Calculated properties

Within transition-state theory on rev-vdW-DF2//r²SCAN+rVV10, the reaction Ir(MeCp)(chd) → Ir(MeCp)* + chd* (Ir(MeCp)(chd) = (1,3-cyclohexadiene)(methylcyclopentadienyl)iridium) on clean (111) facet of Cu (at a gas pressure of 10 Pa, in a 0.88 nm² simulation cell) (remark: this method missed its lab check on sticking probabilities; a by-product's leaving isn't counted; the product can fall back, so it assumes a further step that takes 1 s; with estimated vibrations) is found to have a log10 of the net turnover frequency in s⁻¹ at 150 °C, neglecting competing reactions of -4.6, a log10 of the net turnover frequency in s⁻¹ at 250 °C, neglecting competing reactions of -4.9, a log10 of the net turnover frequency in s⁻¹ at 350 °C, neglecting competing reactions of -6.0 and a log10 of the net turnover frequency in s⁻¹ at 450 °C, neglecting competing reactions of -6.7.
Within transition-state theory on optB88-vdW//r²SCAN+rVV10, the reaction O-[C3H9Si]* + Mn(iPr-amd)2 → O-Mn(iPr-amd)* + [C3H9Si]iPr-amd (Mn(iPr-amd)2 = bis(N,N'-diisopropylacetamidinato)manganese) at a full inhibitor layer of (dimethylamino)trimethylsilane (bound by SiMe3(NMe2) + H* → SiC3H9* + C2H7N; 2.8 per nm²) on non-crystalline SiO2 with 4.1 surface OH groups per square nanometer (at a gas pressure of 10 Pa, in a 1.45 nm² simulation cell) (remark: not checked against measurements; a higher saddle may lie on the way; an unconfirmed saddle; one patch of a glass that a learned potential made; the slab has a lower form; with estimated vibrations) is found to have a log10 of the net turnover frequency in s⁻¹ at 150 °C, neglecting competing reactions of -34.7, a log10 of the net turnover frequency in s⁻¹ at 250 °C, neglecting competing reactions of -29.4 and a log10 of the net turnover frequency in s⁻¹ at 350 °C, neglecting competing reactions of -25.7.
The reaction O-H* + Hf(NMe2)4 → O-Hf(NMe2)3* + HNMe2 (Hf(NMe2)4 = tetrakis(dimethylamido)hafnium) at a full inhibitor layer of bis(dimethylamino)dimethylsilane (bound by SiMe2(NMe2)2 + H* → SiC4H12N* + C2H7N; 1.7 per nm²) on amorphous HfO2 with 6.7 OH per nm² (1.19 nm² cell, gas at 10 Pa) was studied in transition-state theory on ωB97M-V//r²SCAN+rVV10 (remark: not checked against measurements; from a constrained structure, not a true saddle; includes a rearrangement of the surface; one patch of a glass that a learned potential made; the top may be a constrained point on the way into the layer; with estimated vibrations), where its log10 of the net turnover frequency in s⁻¹ at 150 °C, neglecting competing reactions equals -5.5, its log10 of the net turnover frequency in s⁻¹ at 250 °C, neglecting competing reactions equals -5.8 and its log10 of the net turnover frequency in s⁻¹ at 350 °C, neglecting competing reactions equals -5.9.
Within transition-state theory on r²SCAN+rVV10, the reaction [C8H17S]* + Ru(tmm)(CO)3 → [C8H17S]Ru(tmm)(CO)2* + CO (Ru(tmm)(CO)3 = tricarbonyl(trimethylenemethane)ruthenium) at a full inhibitor layer of 1-octanethiol (bound by OctSH → C8H17S* + ½ H2; 5.6 per nm²) on clean TiN(100) surface (at a gas pressure of 10 Pa, in a 1.78 nm² simulation cell) (remark: not checked against measurements; a structure isn't fully relaxed; from a constrained structure, not a true saddle; the final products' energy is unknown; with estimated vibrations) is found to have a log10 of the net turnover frequency in s⁻¹ at 150 °C, neglecting competing reactions of -139.5, a log10 of the net turnover frequency in s⁻¹ at 250 °C, neglecting competing reactions of -113.3 and a log10 of the net turnover frequency in s⁻¹ at 350 °C, neglecting competing reactions of -95.5.
Within transition-state theory on r²SCAN+rVV10, the reaction RuCp2 → Ru(C5H5)* + C5H5* (RuCp2 = bis(cyclopentadienyl)ruthenium) on wurtzite ZnO(0001) surface hydroxylated with 5.6 OH/nm² at bridging sites (at a gas pressure of 10 Pa, in a 1.08 nm² simulation cell) (remark: this method missed its lab check on sticking probabilities; crowded by its periodic images; from a constrained structure, not a true saddle; the polar slab has an unscreened field; the product can fall back, so it assumes a further step that takes 1 s; with estimated vibrations) is found to have a log10 of the net turnover frequency in s⁻¹ at 150 °C, neglecting competing reactions of -18.1, a log10 of the net turnover frequency in s⁻¹ at 250 °C, neglecting competing reactions of -17.2, a log10 of the net turnover frequency in s⁻¹ at 350 °C, neglecting competing reactions of -16.7 and a log10 of the net turnover frequency in s⁻¹ at 450 °C, neglecting competing reactions of -16.2.
Within transition-state theory on r²SCAN+rVV10, the reaction SiH2(NEt2)2 → SiH(NEt2)2* + H* (SiH2(NEt2)2 = bis(diethylamino)silane) at a full inhibitor layer of aniline (bound by aniline → C6H6N* + ½ H2; 2.7 per nm²) on bare W(110) (1.48 nm² cell, gas at 10 Pa) (remark: not checked against measurements; assumes that the H is carried off; from a constrained structure, not a true saddle; the top may be a constrained point on the way into the layer; with estimated vibrations) is found to have a log10 of the net turnover frequency in s⁻¹ at 150 °C, neglecting competing reactions of 0.4, a log10 of the net turnover frequency in s⁻¹ at 250 °C, neglecting competing reactions of -0.2 and a log10 of the net turnover frequency in s⁻¹ at 350 °C, neglecting competing reactions of -0.5.
Within transition-state theory on optB88-vdW//r²SCAN+rVV10, the reaction MoO2Br* + H2 → MoHOBr(OH)* on amorphous Al2O3 with 7.2 OH per nm², carrying the product of O-H* + MoO2Br2 → O-MoO2Br* + HBr (1.11 nm² cell, gas at 10 Pa) (remark: not checked against measurements; one patch of a glass that a learned potential made; the product can fall back, so it assumes a further step that takes 1 s; the slab has a lower form; with estimated vibrations) is found to have a log10 of the net turnover frequency in s⁻¹ at 150 °C, neglecting competing reactions of -17.9, a log10 of the net turnover frequency in s⁻¹ at 250 °C, neglecting competing reactions of -16.5, a log10 of the net turnover frequency in s⁻¹ at 350 °C, neglecting competing reactions of -15.6 and a log10 of the net turnover frequency in s⁻¹ at 450 °C, neglecting competing reactions of -15.1.
Within transition-state theory on rev-vdW-DF2//r²SCAN+rVV10, the reaction Hf(MeCp)2Me2 → Hf(MeCp)2Me* + Me* (Hf(MeCp)2Me2 = dimethylbis(methylcyclopentadienyl)hafnium) on clean (0001) facet of Ru (at a gas pressure of 10 Pa, in a 1.57 nm² simulation cell) (remark: this method missed its lab check on sticking probabilities; a higher saddle may lie on the way; a lower path may exist; other bonds change too; the adsorbed molecule has a nearly broken bond; with estimated vibrations) is found to have a log10 of the net turnover frequency in s⁻¹ at 150 °C, neglecting competing reactions of 4.1, a log10 of the net turnover frequency in s⁻¹ at 250 °C, neglecting competing reactions of 4.1, a log10 of the net turnover frequency in s⁻¹ at 350 °C, neglecting competing reactions of 4.0 and a log10 of the net turnover frequency in s⁻¹ at 450 °C, neglecting competing reactions of 4.0.
The reaction N-H* + HfCp(NMe2)3 → N-Hf(NMe2)3* + CpH (HfCp(NMe2)3 = (cyclopentadienyl)tris(dimethylamido)hafnium) on amorphous Si3N4 with 4.3 NH2 and 4.3 NH per 100 Å² of surface (at a gas pressure of 10 Pa, in a 1.16 nm² simulation cell) was studied in transition-state theory on HSE06-D3(BJ)//r²SCAN+rVV10 (remark: r2SCAN+rVV10 missed its lab check on sticking probabilities; a lower, reacted state exists; crowded by its periodic images; its edge-sharing tetrahedra may be unusually reactive; one patch of a glass that a learned potential made; the slab has a lower form; with estimated vibrations), where its log10 of the net turnover frequency in s⁻¹ at 150 °C, neglecting competing reactions equals -4.9, its log10 of the net turnover frequency in s⁻¹ at 250 °C, neglecting competing reactions equals -4.8, its log10 of the net turnover frequency in s⁻¹ at 350 °C, neglecting competing reactions equals -4.7 and its log10 of the net turnover frequency in s⁻¹ at 450 °C, neglecting competing reactions equals -4.6.